Computed values

crystal & case & functional & remark & result \\
\hline
rutile phase of TiO$_{2}$ & P42/mnm phase, (001) film, biaxial strain of -1% & G0W0@PBEsol on r2SCAN+rVV10 geometries & not checked against measurements & calculated energy gap 3.58 eV \\
polar orthorhombic (Pca21) Hf0.5Zr0.5O2 & (001) film at -2% biaxial strain, one quasi-random Hf16Zr16O64 cell & PBEsol & not checked against measurements & calculated energy gap 4.02 eV \\
rutile cell of 8 TiO$_{2}$ formula units with substitution of 1 Al for Ti and 1 F for O & most energetically favorable configuration examined, (001) film with 0% biaxial misfit strain, symmetry Cm & HSE06 on r2SCAN+rVV10 geometries & not checked against measurements & calculated energy gap 3.65 eV \\
a parallel bilayer of SnS2 in AbC BcA stacking & sites lettered from the bottom, anions in capitals & optB86b-vdW & not checked against measurements & calculated energy gap 1.27 eV \\
AlN (wurtzite), Sc content 4.17% of cation sites & unstressed, one Al$_{46}$Sc$_{2}$N$_{48}$ SQS, +P to −P along the lowest unconstrained path located, 48 f.u. switched & HSE06 on r2SCAN+rVV10 geometries & - & calculated energy gap (at the transition state) 5.01 eV \\
rutile cell of 8 TiO$_{2}$ formula units with substitution of 1 In for Ti and 1 F for O & energetically most favorable arrangement found, stress-free monoclinic cell (Cm) & HSE06 on r2SCAN+rVV10 geometries & not checked against measurements & calculated energy gap 3.67 eV \\
a parallel bilayer of InSe in AbbA BccB stacking & at -4% biaxial strain, sites lettered from the bottom, anions in capitals & optB86b-vdW & not checked against measurements & calculated energy gap 1.64 eV \\
polar orthorhombic (Pca21) HfO2 with Gd on 6.25% of the cation sites and compensating vacancies on 1.56% of the O sites & (111) film at -1% biaxial strain, one quasi-random Hf30Gd2O63 cell & r2SCAN+rVV10 & not checked against measurements; 4f levels left out & calculated energy gap (counting any defect levels) 3.77 eV \\
defective SrHfO$_{3}$ (perovskite, 8 f.u. cell, 1 Hf vacancy + 2 O vacancies) & most favorable arrangement found, P1 symmetry, no external stress & DD-PBE0 on r2SCAN+rVV10 geometries & not checked against measurements & calculated energy gap 5.08 eV \\
P21/c Hf$_{0.5}$Zr$_{0.5}$O$_{2}$ with 6.25% of the cations replaced by Co, charge-balanced by O vacancies at 3.12% site concentration & cell and ions relaxed to zero stress, single Hf$_{15}$Zr$_{15}$Co$_{2}$O$_{62}$ SQS cell & LDA & not checked against measurements & calculated energy gap (counting any defect levels) 0.49 eV \\
aluminum- and titanium-doped Pca2_1 HfO$_{2}$ with the two dopants on 6.25% and 3.12% of the cation sites respectively and 1.56% of the O sites vacant for charge compensation & fully relaxed, one Hf$_{29}$Al$_{2}$TiO$_{63}$ SQS, uniform shift-across (SA) switching path through Pbcm, O passing through the cation planes & HSE06 on r2SCAN+rVV10 geometries & - & calculated energy gap (at the transition state) 4.80 eV \\
aluminum- and cerium-doped Pca2_1 HfO$_{2}$ with the two dopants on 12.5% and 6.25% of the cation sites respectively and 3.12% of the O sites vacant for charge compensation & cell and ions relaxed to zero stress, single Hf$_{26}$Al$_{4}$Ce$_{2}$O$_{62}$ SQS cell & HSE06 on r2SCAN+rVV10 geometries & not checked against measurements & calculated energy gap (counting any defect levels) 3.34 eV \\
polar o-Hf$_{0.5}$Zr$_{0.5}$O$_{2}$ with 6.25% of the cations replaced by Sc and 1.56% of the O sites left vacant as compensation & (111) film, +1% epitaxial strain, one Hf$_{15}$Zr$_{15}$Sc$_{2}$O$_{63}$ SQS supercell & r²SCAN & not checked against measurements & calculated energy gap (counting any defect levels) 3.97 eV \\
B1-phase AlN with In occupying 41.7% of cation sites & cell and ions relaxed to zero stress, single Al$_{28}$In$_{20}$N$_{48}$ SQS cell & HSE06 on r2SCAN+rVV10 geometries & this method missed its lab check & calculated energy gap (counting any defect levels) 3.29 eV \\
Y-doped tetragonal (P42/nmc) Hf$_{0.5}$Zr$_{0.5}$O$_{2}$ with Y on 6.25% of cation sites and compensating vacancies on 1.56% of O sites & Hf$_{15}$Zr$_{15}$Y$_{2}$O$_{63}$ SQS supercell, one configuration, matched to the polar phase's (001) plane at 0% biaxial strain, own lowest-energy orientation & r2SCAN+rVV10 & not checked against measurements; the tetragonal cell is distorted, and is tetragonal only on average & calculated energy gap (counting any defect levels) 4.63 eV \\
α-In$_{2}$Se$_{3}$/α-In$_{2}$Se$_{3}$ bilayer (top layer fourfold side up, bottom layer fourfold side down, stacking AbBcA BaCcB) & under 2 GPa of vertical compressive stress, atomic planes lettered upward, capitals mark anions & optB86b-vdW & not checked against measurements; a layer's own planes slip at some shifts, so it may keep its form only by symmetry & calculated energy gap 0.37 eV \\
single-layer WS$_{2}$ stacked on polar single-layer CuGaP$_{2}$Se$_{6}$ & 2x2 on 1x1, misfit strain in the polar layer, its P away from WS$_{2}$, Cu-free side at the interface & HSE06 on r2SCAN+rVV10 geometries & not checked against measurements & calculated energy gap 1.62 eV \\
AlN (wurtzite), Sc content 25% of cation sites & (0001) film, +1% epitaxial strain, one Al$_{36}$Sc$_{12}$N$_{48}$ SQS supercell & PBEsol & the same calculation in HSE06 missed its lab check & calculated energy gap (counting any defect levels) 3.21 eV \\
Ga$_{0.75}$Sc$_{0.25}$N (wurtzite), B content 16.7% of cation sites & unstressed, one Ga$_{28}$Sc$_{12}$B$_{8}$N$_{48}$ SQS, +P to −P along the lowest unconstrained path located, 48 f.u. switched & HSE06 on r2SCAN+rVV10 geometries & - & calculated energy gap (at the transition state) 3.55 eV \\
AlN (wurtzite, P6_3mc) & (0001) film, -1% biaxial strain, homogeneous polarization switching via the h-BN-like structure & HSE06 on r2SCAN+rVV10 geometries & - & calculated energy gap (at the transition state) 5.08 eV \\
a 3-layer stack of MoSi2N4 in AbBcBbA BcCaCcB CaAbAaC stacking & sites lettered from the bottom, anions in capitals & r2SCAN+rVV10 & not checked against measurements & calculated energy gap 1.64 eV \\
Gd-doped tetragonal (P42/nmc) Hf$_{0.5}$Zr$_{0.5}$O$_{2}$ with Gd on 12.5% of cation sites and compensating vacancies on 3.12% of O sites & Hf$_{14}$Zr$_{14}$Gd$_{4}$O$_{62}$ SQS supercell, one configuration, matched to the polar phase's (001) plane at 0% biaxial strain, own lowest-energy orientation & HSE06 on r2SCAN+rVV10 geometries & not checked against measurements; the tetragonal cell is distorted, and is tetragonal only on average; 4f levels left out & calculated energy gap (counting any defect levels) 5.47 eV \\
polar orthorhombic (Pca21) HfO2 with La on 6.25% of the cation sites and W on 3.12% of the cation sites & stress-free, one quasi-random Hf29La2WO64 cell, uniform polarization reversal with the polar and spacer layers swapping roles & HSE06 on r2SCAN+rVV10 geometries & another path to the same state is lower & calculated energy gap (at the transition state) 4.43 eV \\
V-substituted orthorhombic Pca2_1 ZrO$_{2}$ (V on 12.5% of cation sites) compensated by vacancies on 3.12% of cation sites & cell and ions relaxed to zero stress, single Zr$_{27}$V$_{4}$O$_{64}$ SQS cell & HSE06 & not checked against measurements; the polar phase is strongly distorted & calculated energy gap (counting any defect levels) 3.81 eV \\